DFT results

r2SCAN predicts that K4HCl3 in Pm-3m (remark: doubtful: it includes the strain energy of another functional's geometry) has an energy of mixing from KCl and KH in the Fm-3m structure of 20.26 meV/atom.